DFT results

Mg5Al3 (Amm2) / DFT (PBEsol) / average distance from Al to its 12 nearest neighbors 3.028 Å